Task: estimate the r2SCAN+D3(BJ) result for SiO2 in I-42d (+2% uniaxial strain along [110]).
Answer: energy relative to the unstrained cell 0.912 meV/atom and uniaxial stress, positive in tension 1.009 GPa

Q: What does DFT (PBEsol) give for Na2Cu2TiTe4 in C2/m?
A: The lowest optical phonon at the zone centre (negative if imaginary) is 23.82 cm⁻¹.

Task: estimate the HSE12+SOC result for hexagonal Hg2Ca2SiGe in P-6m2.
Answer: density of states within about 0.2 eV of the Fermi level 0.141 states/eV per atom

Task: estimate the DD-r2SCANH result for HfZrO4 in I-4m2.
Answer: computed band gap 6.69 eV

Experimentally, FeLaO3 (orthorhombic perovskite, Pnma) has a saturation moment per atom of 0.0088 μB (single crystal, in a saturating field, weak ferromagnetic moment of canted antiferromagnet, bulk).
Task: estimate the r2SCAN-L result for rhombohedral FeLaO3.
Answer: magnetic moment 0.80 μB/atom

Task: estimate the DFT (PBEsol) result for BaMgTe2 in R-3m.
Answer: hole mass (harmonic mean over directions) 0.280 m_e, shear modulus (Hill average) 18.36 GPa, Young's modulus (Hill average) 47.70 GPa, elastic constant C11 59.04 GPa and elastic constant C12 28.40 GPa

Q: What does DFT (PBEsol) give for trigonal ZrLiRbF6 in P312?
A: The volume is 17.2 Å³/atom.

Task: estimate the DFT (PBEsol) result for orthorhombic AuSi in Immm.
Answer: lowest optical phonon at the zone centre (negative if imaginary) 36.48 cm⁻¹